Simulation summary

ordered Sc₀.₅In₀.₅N (R-3m) was studied in DFT-PBEsol, where its εs equals 43.
Within DFT-PBEsol, InGaAlP3 (P3m1) (remark: doubtful) is found to have an εs of 12.
Experimentally, SrF2 (Fm-3m) has a static permittivity of 6.5 (300 K, at 500 Hz-100 GHz). Within PBE+D4, cubic SrF₂ is found to have an εs of 7.
Measurements on unstrained CsCl (Pm-3m) find a static permittivity of 7.2 (table mostly at 300 K). Within DFT-PBE, α-CsCl (Pm-3m) ((111) biaxial strain, ε∥ = +1.5%, ε⊥ = 0) is found to have an εs of 12.
Experimentally, unstrained PbF2 (cubic, Fm-3m) has a static permittivity of 29.3 (temperature doubtful, printed as about 20 K). cubic PbF₂ (+4.5% shear, axes [110] and [001]) was studied in DFT-PBE (remark: doubtful), where its εs equals 36.
Within DFT-PBEsol, antifluorite Li2Te (Fm-3m) is found to have an εs of 8.
Within r2SCAN+D3(BJ), YScInN₃ (yttrium scandium indium nitride) (P3m1) is found to have an εs of 41.
Ge₂ZrSnO₆ (R3m) (P = 3 GPa) was studied in DFT-PBEsol, where its εs equals 15.
Within DFT-PBEsol, K₂AuAs (potassium gold arsenide) (Cmcm) (+2% equibiaxial strain in (001)) (remark: doubtful) is found to have an εs of 14.
When CdS (P63mc) at ambient pressure is measured, the static permittivity is 9.53 (single crystal, SAW substrate). Within DFT-PBEsol, zinc-blende CdS (F-43m) (P = 8 GPa) (remark: doubtful) is found to have an εs of 9.
Experimentally, SiC (phase not stated) at ambient pressure has a static permittivity of 9.7 (substrate material). 2H-SiC (P63mc) (at 12 GPa, started as wurtzite) was studied in DFT-PBEsol, where its εs equals 10.
Within DFT-PBEsol, GaAl₂Sb₃ (gallium aluminum antimonide) (Imm2) (remark: doubtful) is found to have an εs of 15.
Within DFT-PBEsol, RbO₃Cl (P2₁/m) (keeping the KO₃Cl lattice) is found to have an εs of 4.
Within DFT-PBE, VCoSi (F-43m) (+1% uniaxial strain along [001]) (remark: doubtful) is found to have an εs of 44.
Ge₂CO₂ (I-4m2) ((001) biaxial strain, ε∥ = +1%, ε⊥ = 0) was studied in PBE+D3(BJ), where its εs equals 9.
Within DFT-r2SCAN, ThGeO4 (I41/amd) is found to have an εs of 14.